First-principles data

| crystal | system | functional | remark | result |
|---|---|---|---|---|
| bare tetragonal W2N(001), of the β-Mo2N type | ordered monolayer of the thiol C6H6S (R-SH → RS* + ½ H2, R = phenyl), 3.64 molecules per nm², 2 per cell | r2SCAN+rVV10 on rev-vdW-DF2 geometries | not checked against measurements; the uncoated surface has a lower, rebuilt form; a ring has leant over, and binds through its carbons | reaction energy per molecule (from the uncoated surface and the gas, negative if favourable) -2.94 eV |
| unmodified copper (100) | ordered monolayer of the amine C6H7N (R-NH2 → RNH2*, R = phenyl), packing density 5.26 molecules/nm², 2 per supercell | r2SCAN+rVV10 on rev-vdW-DF2 geometries | not checked against measurements; not every molecule is bonded to the surface | reaction energy per molecule (from the uncoated surface and the gas, negative if favourable) -0.91 eV |
| bare CoSi2(111), ending in a Si-Co-Si trilayer | ordered monolayer of the phosphonic acid C12H27O3P (R-PO(OH)2 → RPO3H* + ½ H2, R = dodecyl), 4.1 molecules per nm², 2 per cell | optB88-vdW on rev-vdW-DF2 geometries | not checked against measurements; a proton has passed between the heads, so the equation gives their average form; includes a rearrangement of the surface | reaction energy per molecule (from the uncoated surface and the gas, negative if favourable) -3.28 eV |
| unmodified platinum (111) | ordered monolayer of the sulfonic acid C8H18O3S (R-SO3H → RSO3* + ½ H2, R = octyl), packing density 4.28 molecules/nm², 2 per supercell | r2SCAN+rVV10 on rev-vdW-DF2 geometries | not checked against measurements; includes a rearrangement of the surface | reaction energy per molecule (from the uncoated surface and the gas, negative if favourable) -1.36 eV |
| bare Au(111) | ordered monolayer of C6H6O (R-OH → RO* + ½ H2, R = phenyl), 4.58 molecules per nm², 2 per cell | r2SCAN+rVV10 on rev-vdW-DF2 geometries | not checked against measurements; without the herringbone reconstruction | reaction energy per molecule (from the uncoated surface and the gas, negative if favourable) 0.38 eV; work function of the uncoated surface 5.29 eV |
| bare rutile TiO2(110) | ordered monolayer of the carboxylic acid C19H38O2 (R-COOH → RCOO* + H*, R = octadecyl, H* on a surface anion), 3.49 molecules per nm², 2 per cell | optB88-vdW on rev-vdW-DF2 geometries | not checked against measurements; sensitive to the slab's thickness | reaction energy per molecule (from the uncoated surface and the gas, negative if favourable) -3.75 eV |
| clean RuAl(110) surface | ordered monolayer of the carboxylic acid C12H25NO2 (R-COOH → RCOO* + ½ H2, R = 11-aminoundecyl), packing density 3.99 molecules/nm², 1 per supercell | rev-vdW-DF2 | not checked against measurements; r2SCAN+rVV10's magnetism here may be an artefact | reaction energy per molecule (from the uncoated surface and the gas, negative if favourable) -2.32 eV; reaction energy per area (from the uncoated surface and the gas, negative if favourable) -9.3 eV/nm²; work function of the uncoated surface 4.95 eV |
| bare α-Al<sub>2</sub>O<sub>3</sub>(0001) slab | ordered monolayer of the phosphonic acid C11H26NO3P (R-PO(OH)2 → RPO3H* + H*, R = 11-aminoundecyl, H* on a surface anion), packing density 3.41 molecules/nm², 2 per supercell | BEEF-vdW on rev-vdW-DF2 geometries | not checked against measurements; protons moved, so the layer isn't quite the equation's product; includes a rearrangement of the surface | reaction energy per molecule (from the uncoated surface and the gas, negative if favourable) -4.06 eV |
| bare Nb(110) | ordered monolayer of the thiol C4H10S (R-SH → RS* + ½ H2, R = butyl), 4.34 molecules per nm², 1 per cell | rev-vdW-DF2 | not checked against measurements | reaction energy per molecule (from the uncoated surface and the gas, negative if favourable) -3.01 eV; reaction energy per area (from the uncoated surface and the gas, negative if favourable) -13.1 eV/nm²; work function of the uncoated surface 4.70 eV |
| hydroxylated rutile SnO2(110), with 4.7 terminal OH and 4.7 bridging OH per nm² | ordered monolayer of the silanetriol C10H7F17O3Si (O-H* + R-Si(OH)3 → O-Si(OH)2R* + H2O, R = 1H,1H,2H,2H-perfluorodecyl), 2.33 molecules per nm², 1 per cell | r2SCAN+rVV10 on rev-vdW-DF2 geometries | not checked against measurements; sensitive to the slab's thickness; the silanes aren't cross-linked | reaction energy per molecule (from the uncoated surface and the gas, negative if favourable) -1.44 eV |
| unmodified rhodium (111) | ordered monolayer of the phosphonic acid C11H25O3P (R-PO(OH)2 → RPO3H* + ½ H2, R = undecyl), packing density 3.22 molecules/nm², 1 per supercell | r2SCAN+rVV10 on rev-vdW-DF2 geometries | not checked against measurements | reaction energy per molecule (from the uncoated surface and the gas, negative if favourable) -2.55 eV; work function of the uncoated surface 5.26 eV |
| unmodified ruthenium (10-10) | ordered monolayer of the thiol C12H26S (R-SH → RS* + ½ H2, R = dodecyl), packing density 4.36 molecules/nm², 1 per supercell | r2SCAN+rVV10 on rev-vdW-DF2 geometries | not checked against measurements | reaction energy per molecule (from the uncoated surface and the gas, negative if favourable) -3.49 eV; work function of the uncoated surface 4.83 eV |
| theta-TaN(0001) terminated by Ta | ordered monolayer of the amine C12H27N (R-NH2 → RNH2*, R = dodecyl), packing density 3.84 molecules/nm², 2 per supercell | rev-vdW-DF2 | not checked against measurements; the uncoated surface has a lower, rebuilt form | reaction energy per molecule (from the uncoated surface and the gas, negative if favourable) -2.10 eV; reaction energy per area (from the uncoated surface and the gas, negative if favourable) -8.1 eV/nm² |
| bare wurtzite ZnO(10-10) | ordered monolayer of the carboxylic acid C12H22O2 (R-COOH → RCOO* + H*, R = undec-10-enyl, H* on a surface anion), 4.47 molecules per nm², 3 per cell | optB88-vdW on rev-vdW-DF2 geometries | not checked against measurements | reaction energy per molecule (from the uncoated surface and the gas, negative if favourable) -3.24 eV |
| unmodified molybdenum (110) | ordered monolayer of the carboxylic acid C7H5F9O2 (R-COOH → RCOO* + ½ H2, R = 1H,1H,2H,2H-perfluorohexyl), packing density 2.86 molecules/nm², 1 per supercell | rev-vdW-DF2 | not checked against measurements; a carboxylate has bent over, and binds through its carbon too | reaction energy per molecule (from the uncoated surface and the gas, negative if favourable) -2.70 eV; reaction energy per area (from the uncoated surface and the gas, negative if favourable) -7.7 eV/nm² |
| unmodified cobalt (0001) | ordered monolayer of the carboxylic acid C8H8O2 (R-COOH → RCOO* + ½ H2, R = benzyl), packing density 3.17 molecules/nm², 1 per supercell | optB88-vdW on rev-vdW-DF2 geometries | not checked against measurements | reaction energy per molecule (from the uncoated surface and the gas, negative if favourable) -1.69 eV |